Computed values

Q: What does r2SCAN+rVV10 give for RbSrBiCl6 (P-31c)?
A: The nearest neighbours (Bi–Cl) is 2.72 Å, the nearest neighbours (Sr–Cl) is 2.89 Å and the nearest neighbours (Rb–Cl) is 3.24 Å.

Q: What does r²SCAN give for LaMg4Ga2 (Cmmm)?
A: The nearest neighbours (Ga–Ga) is 2.47 Å, the nearest neighbours (Mg–Ga) is 2.76 Å and the nearest neighbours (La–Ga) is 3.38 Å.

Task: estimate the r2SCAN+rVV10 result for LaNpCl6 (P-6, no. 174).
Answer: nearest neighbours (Np–Cl) 2.91 Å and nearest neighbours (La–Cl) 2.94 Å

Task: estimate the r2SCAN+rVV10 result for AuS2O6F2 (P-1, no. 2).
Answer: nearest neighbours (S–O) 1.42 Å, nearest neighbours (S–F) 1.56 Å and nearest neighbours (Au–O) 2.14 Å

Task: estimate the r²SCAN result for La4NiRh (P21/m, no. 11).
Answer: nearest neighbours (La–Rh) 2.73 Å and nearest neighbours (La–Ni) 2.80 Å

Task: estimate the r2SCAN+rVV10 result for Hg3MnS4 (Pmn21, no. 31).
Answer: nearest neighbours (Mn–S) 2.39 Å and nearest neighbours (Hg–S) 2.55 Å

Q: What does r²SCAN give for NiMo3S4 (P-1, no. 2)?
A: The nearest neighbours (Ni–S) is 2.24 Å and the nearest neighbours (Mo–S) is 2.39 Å.

Q: What does r²SCAN give for Cu2MnSnSe3S (Cm, no. 8)?
A: The nearest neighbours (Cu–S) is 2.27 Å, the nearest neighbours (Mn–S) is 2.41 Å, the nearest neighbours (Cu–Se) is 2.42 Å and the nearest neighbours (Sn–S) is 2.48 Å.

Task: estimate the r2SCAN+rVV10 result for MnSe2 (R-3m).
Answer: nearest neighbours (Mn–Se) 2.48 Å

Task: estimate the r²SCAN result for YbGa2Ge3 (Cmc21).
Answer: nearest neighbours (Ga–Ge) 2.46 Å, nearest neighbours (Ge–Ge) 2.51 Å, nearest neighbours (Yb–Ge) 3.03 Å and nearest neighbours (Yb–Ga) 3.04 Å

Task: estimate the r²SCAN result for Li3CaCoN3 (R-3, no. 148).
Answer: nearest neighbours (Co–N) 1.79 Å, nearest neighbours (Li–N) 1.99 Å and nearest neighbours (Ca–N) 2.49 Å

Task: estimate the r2SCAN+rVV10 result for C5H12Br3Cu2N (P-1).
Answer: nearest neighbours (N–H) 1.03 Å, nearest neighbours (H–C) 1.09 Å, nearest neighbours (Cu–Br) 2.42 Å and nearest neighbours (H–Br) 2.44 Å

Task: estimate the r²SCAN result for CaFe2In9 (P6/mmm, no. 191).
Answer: nearest neighbours (Fe–In) 2.58 Å and nearest neighbours (Ca–In) 3.74 Å

Q: What does r²SCAN give for Au2BiAs (R-3m, no. 166)?
A: The nearest neighbours (Au–As) is 2.69 Å and the nearest neighbours (Au–Bi) is 2.95 Å.

Task: estimate the r²SCAN result for MnZn5 (Cmmm, no. 65).
Answer: nearest neighbours (Zn–Zn) 2.65 Å and nearest neighbours (Mn–Zn) 2.69 Å

Task: estimate the r²SCAN result for CrPt12Al3 (P4/mmm, no. 123).
Answer: nearest neighbours (Pt–Al) 2.74 Å, nearest neighbours (Cr–Pt) 2.75 Å and nearest neighbours (Pt–Pt) 2.75 Å

Q: What does r²SCAN give for SrIrGa2 (P63/mmc)?
A: The nearest neighbours (Ir–Ga) is 2.54 Å and the nearest neighbours (Sr–Ga) is 3.27 Å.

Task: estimate the r²SCAN result for Y2CuGa2Ge (P-6m2, no. 187).
Answer: nearest neighbours (Cu–Ge) 2.39 Å, nearest neighbours (Ga–Ga) 2.39 Å and nearest neighbours (Y–Ge) 3.08 Å

Task: estimate the r²SCAN result for LaIrAuGa2 (P4/nmm).
Answer: nearest neighbours (Ir–Ga) 2.46 Å, nearest neighbours (Au–Ga) 2.63 Å and nearest neighbours (La–Ir) 3.29 Å

Q: What does r²SCAN give for Ni3Co3S8 (R-3m, no. 166)?
A: The nearest neighbours (Ni–S) is 2.16 Å and the nearest neighbours (Co–S) is 2.24 Å.

Task: estimate the r2SCAN+rVV10 result for LaCeAg2Sb4 (P4mm, no. 99).
Answer: nearest neighbours (Ag–Sb) 2.86 Å, nearest neighbours (Sb–Sb) 3.10 Å, nearest neighbours (Ce–Sb) 3.23 Å and nearest neighbours (La–Sb) 3.27 Å

Q: What does r²SCAN give for La3NiGa2 (Pnma)?
A: The nearest neighbours (Ni–Ga) is 2.59 Å and the nearest neighbours (La–Ni) is 2.92 Å.

Task: estimate the r²SCAN result for K2NbO3F (I4mm, no. 107).
Answer: nearest neighbours (Nb–O) 1.82 Å, nearest neighbours (Nb–F) 2.26 Å, nearest neighbours (K–F) 2.60 Å and nearest neighbours (K–O) 2.80 Å

Q: What does r²SCAN give for CaAg2Au2 (I4/mmm, no. 139)?
A: The nearest neighbours (Au–Au) is 2.70 Å, the nearest neighbours (Ag–Ag) is 2.82 Å and the nearest neighbours (Ca–Au) is 3.12 Å.

Q: What does r²SCAN give for LiPdIn2 (Fm-3m, no. 225)?
A: The nearest neighbours (Li–In) is 2.84 Å and the nearest neighbours (Pd–In) is 2.84 Å.

Q: What does r²SCAN give for Sc2FeAgC (P4/mmm, no. 123)?
A: The nearest neighbours (Fe–C) is 1.85 Å, the nearest neighbours (Sc–C) is 2.30 Å and the nearest neighbours (Sc–Ag) is 2.96 Å.

Task: estimate the r²SCAN result for Ca4Cu3Si (Pmm2).
Answer: nearest neighbours (Cu–Si) 2.34 Å, nearest neighbours (Cu–Cu) 2.39 Å, nearest neighbours (Ca–Cu) 2.93 Å and nearest neighbours (Ca–Si) 2.97 Å

Task: estimate the r2SCAN+rVV10 result for C5H9NO5Rh (P-1).
Answer: nearest neighbours (H–C) 1.09 Å, nearest neighbours (C–O) 1.25 Å, nearest neighbours (N–C) 1.33 Å and nearest neighbours (Rh–O) 2.03 Å

Q: What does r2SCAN+rVV10 give for Tl3DyAc2Te6 (C2/m, no. 12)?
A: The nearest neighbours (Dy–Te) is 3.11 Å, the nearest neighbours (Ac–Te) is 3.31 Å and the nearest neighbours (Tl–Te) is 3.43 Å.

Task: estimate the r2SCAN+rVV10 result for RbBaNbS4 (P21/m, no. 11).
Answer: nearest neighbours (Nb–S) 2.27 Å, nearest neighbours (Ba–S) 3.16 Å and nearest neighbours (Rb–S) 3.38 Å

Task: estimate the r2SCAN+rVV10 result for Rb2K2ZnAs2 (R-3m, no. 166).
Answer: nearest neighbours (Zn–As) 2.28 Å, nearest neighbours (K–As) 3.25 Å and nearest neighbours (Rb–As) 3.54 Å

Task: estimate the r²SCAN result for BaFe3Ge2 (P63/mmc).
Answer: nearest neighbours (Fe–Ge) 2.45 Å, nearest neighbours (Fe–Fe) 2.53 Å and nearest neighbours (Ba–Ge) 3.35 Å